DFT results

V2CrMo2 [I4mm] | LDA (remark: doubtful: it includes the strain energy of another functional's geometry) | enthalpy of mixing ΔH_mix from the I4/mmm end members V2Cr3 and V2Mo3 30.16 meV per atom